Computed values

Q: What does r2SCAN+SOC give for Zn substituting for Al (site 2 of 2) in D022 VAl3 (space group I4/mmm) (1 in 27)?
A: The density of states within about 0.4 eV of the Fermi energy is 0.298 states/eV per atom.

Task: estimate the PBEsol result for Ti substituting for Ta in TaSi2 (space group P3112) (1 in 9).
Answer: density of states within about 0.4 eV of the Fermi energy 0.305 states/eV per atom

Q: What does r2SCAN+rVV10 give for a neutral N interstitial in Ti3GeN (space group Cmcm, no. 63) (calculated in a cell of 30 atoms)?
A: The density of states within about 0.4 eV of the Fermi energy is 0.496 states/eV per atom.

Q: What does HSE06 give for a neutral missing Rh atom in Pd3RhGe4 (space group Pm, no. 6) (calculated in a cell of 32 atoms)?
A: The density of states within about 0.4 eV of the Fermi energy is 0.219 states/eV per atom.

Task: estimate the HSE06 result for ordered Ni2BiSbAs1.5P0.5 (space group P1, no. 1).
Answer: density of states within about 0.4 eV of the Fermi energy 0.264 states/eV per atom

Q: What does optPBE-vdW give for Cu9LaSr2 (space group C2/m, no. 12)?
A: The density of states within about 0.4 eV of the Fermi energy is 0.528 states/eV per atom.

Q: What does MS-B86bl give for ordered AgPtAl0.5Ga0.5 (space group Pm, no. 6)?
A: The density of states within about 0.4 eV of the Fermi energy is 0.248 states/eV per atom.

Q: What does r2SCAN give for BaLa3Mg10Si6 (space group I4mm)?
A: The density of states within about 0.4 eV of the Fermi energy is 0.376 states/eV per atom and the excess enthalpy over a mechanical mixture of P4mm La2Mg5Si3 and P4mm Ba2Mg5Si3 is 21.56 meV/atom.

Q: What does optB88-vdW give for a neutral Ca-on-Sb antisite in Pt3Ca2Sb (space group R-3m, no. 166) (calculated in a cell of 24 atoms)?
A: The density of states within about 0.4 eV of the Fermi energy is 0.498 states/eV per atom.

Task: estimate the PBEsol result for Ca2Ni2GaC (space group Immm).
Answer: density of states within about 0.4 eV of the Fermi energy 0.431 states/eV per atom

Q: What does vdW-DF give for a neutral missing Se atom (6-fold site) in YLa6Se8 (space group I4/mmm, no. 139) (calculated in a cell of 30 atoms)?
A: The density of states within about 0.4 eV of the Fermi energy is 0.545 states/eV per atom.

Q: What does r2SCAN+D3(BJ)-ATM+SOC give for Sc3P2 (space group Pnma, no. 62)?
A: The density of states within about 0.4 eV of the Fermi energy is 0.675 states/eV per atom.

Q: What does r2SCAN give for Ni-site Pt (12-fold site) in ordered Ni2Ge0.5Si0.5 (space group P4mm, no. 99) (1/16 substitution)?
A: The density of states within about 0.4 eV of the Fermi energy is 0.295 states/eV per atom.

Q: What does r2SCAN give for Au substituting for Al (site 5 of 5) in TiAl3 (space group I4/mmm) (8.33% Au)?
A: The density of states within about 0.4 eV of the Fermi energy is 0.453 states/eV per atom.

Q: What does optB88-vdW give for AgTi3S6 (space group P-31c, no. 163)?
A: The density of states within about 0.4 eV of the Fermi energy is 0.485 states/eV per atom.

Q: What does r2SCAN+SOC give for Si-site Rh in gamma-pentaniobium trisilicide (1/12 substitution)?
A: The density of states within about 0.4 eV of the Fermi energy is 0.643 states/eV per atom.

Task: estimate the r2SCAN+rVV10 result for a neutral Pd-on-Ga antisite in GaPdNb6 (space group Pm-3, no. 200) (calculated in a cell of 32 atoms).
Answer: density of states within about 0.4 eV of the Fermi energy 1.066 states/eV per atom

Q: What does r2SCAN give for ZnRh4La2Ge3 (space group C222, no. 21)?
A: The density of states within about 0.4 eV of the Fermi energy is 0.579 states/eV per atom.

Task: estimate the PBEsol result for NbV5Ta (space group P-1, no. 2).
Answer: density of states within about 0.4 eV of the Fermi energy 1.488 states/eV per atom and excess enthalpy over a mechanical mixture of R-3 Ta6Nb and R-3 V6Nb 25.68 meV/atom

Q: What does HSE06 give for C-site B (site 1 of 2) in Mo2C (dimolybdenum carbide) (space group P-31m, no. 162) (1/9 substitution)?
A: The density of states within about 0.4 eV of the Fermi energy is 0.477 states/eV per atom.

Task: estimate the r2SCAN-L result for ZnRu2Cr (space group P4/mmm, no. 123).
Answer: density of states within about 0.4 eV of the Fermi energy 0.877 states/eV per atom

Q: What does r2SCAN+D3(BJ)-ATM give for S-site As (site 4 of 4) in W3TaS8 (space group Imm2, no. 44) (1/16 substitution)?
A: The density of states within about 0.4 eV of the Fermi energy is 0.253 states/eV per atom.

Q: What does r2SCAN give for a 2D form of ReNb3Se8?
A: The density of states within about 0.4 eV of the Fermi energy is 0.288 states/eV per atom and the highest spin moment of any atom is 0.398 μ_B.

Q: What does HSE03 give for Bi2SnPd6 (space group Cm, no. 8)?
A: The density of states within about 0.4 eV of the Fermi energy is 0.289 states/eV per atom.